First-principles data

With a mean-field microkinetic model on rev-vdW-DF2 (worse than guessing on published processes), we obtain for thermal ALD of Ru on Ru(0001) from Ru(dmpd)2, then chd (doses: 10 Pa for 2 s then 100 Pa for 10 s, with 5 s purges, chd: 1,3-cyclohexadiene, dmpd: 2,4-dimethylpentadienyl) (remark: this model missed its lab check; the model has no sink for the precursor's carbon, so any that stays limits growth; no growth of Ru, with solid C favoured; that may be false, as this functional puts deposition too far uphill; not yet steady) a net Ru gain per ALD cycle at a substrate temperature of 100 °C of 0.010 atoms/nm².

Calculations on thermal ALD of RuSi on Ru/Si-terminated CsCl-type RuSi(110) from Ru(CO)5, then SiCl4, then H2 (doses: 10 Pa for 2 s then 100 Pa for 10 s then 100 Pa for 10 s, with 5 s purges) with a mean-field microkinetic model on r2SCAN+rVV10//rev-vdW-DF2 (worse than guessing on published processes) (remark: this model missed its lab check; growth from the precursor alone may be false; the model has no sink for the precursor's carbon, so any that stays limits growth; unlimited, CVD-like growth from an endless supply of gas, off the film's composition) yield a net Ru gain per ALD cycle at a substrate temperature of 300 °C of 7100 atoms/nm² and a net Si gain per ALD cycle at a substrate temperature of 300 °C of 1.1 atoms/nm².